Computed values

a free-standing (010) film of 6 cation layers cut from monoclinic (P21/c) Hf0.5Zr0.5O2, Hf and Zr in alternate planes, with 2 H2O taken up on each face per 27 Å² cell
functional: r2SCAN+rVV10
remark: not checked against measurements; sensitive to the arrangement of H
size of the vacuum-level shift from one face to the other: 0.02 eV
shift in bulk-based ionization potential from the bare-slab value (averaged over both surfaces): -2.16 eV

unsupported (110) nanosheet comprising 6 cationic layers of t-ZrO₂ (P42/nmc), indexed on a 3.6 × 3.6 × 5.2 Å cell, with 1 HCl taken up on each face per 26 Å² cell
functional: r2SCAN+rVV10
remark: not checked against measurements; the film left that phase as it relaxed, and what it became depends on the search; sensitive to the arrangement of H
size of the vacuum-level shift from one face to the other: 0.00 eV